First-principles data

When interstitial Cl (Cl_i) diffusion in Ta2AlC in #194 (at the highest saddle for diffusion within the (001) plane, Cl next to 3 Al and 3 Ta and 1 C, host Al displaced off the lattice sites) is calculated with r²SCAN, the minimum Cl-Al distance is 2.34 Å, the minimum Cl-Ta distance is 2.36 Å, the minimum Cl-C distance is 2.84 Å, the d(Cl–V_Al) with the vacancy at the nearest ideal Al site is 1.77 Å and the site-to-site distance d for the Cl jump is 1.92 Å.